Simulation summary

| formula | functional | remark | result |
|---|---|---|---|
| monolayer WTe2 stacked on monolayer MoSeS | HSE06 with r²SCAN's spin-orbit shift | - | calculated lower sheet's gap 1.94 eV; calculated upper sheet's gap 1.14 eV |
| monolayer MoSi2N4 stacked on monolayer Mo0.5W0.5S2 | HSE06 with r²SCAN's spin-orbit shift | - | calculated lower sheet's gap 2.05 eV; calculated upper sheet's gap 2.40 eV |
| monolayer WSeS stacked on monolayer ZrSSe | HSE06 with r²SCAN's spin-orbit shift | - | calculated lower sheet's gap 1.38 eV; calculated upper sheet's gap 1.90 eV |
| monolayer ZrSe3 stacked on monolayer MoO3 | HSE06 with r²SCAN's spin-orbit shift | unreliable, as it has next to no gap | calculated lower sheet's gap 3.04 eV; calculated upper sheet's gap 1.22 eV |
| monolayer Sb2Te2Se stacked on monolayer HfNBr | HSE06 with r²SCAN's spin-orbit shift | - | calculated lower sheet's gap 2.97 eV; calculated upper sheet's gap 0.762 eV |
| monolayer Bi2Te3 stacked on monolayer SnSe | HSE06 with r²SCAN's spin-orbit shift | unreliable, as it has next to no gap | calculated lower sheet's gap 1.51 eV |
| monolayer PtSeTe stacked on monolayer ZrS2 | HSE06 with r²SCAN's spin-orbit shift | unreliable, as it has next to no gap | calculated lower sheet's gap 1.98 eV; calculated upper sheet's gap 1.13 eV |
| MoTeSe on WSe2 | HSE06 with r²SCAN's spin-orbit shift | - | calculated lower sheet's gap 1.72 eV; calculated upper sheet's gap 1.59 eV |
| monolayer LaOCl stacked on monolayer MoSeTe | HSE06 with r²SCAN's spin-orbit shift | - | calculated lower sheet's gap 1.59 eV; calculated upper sheet's gap 5.90 eV |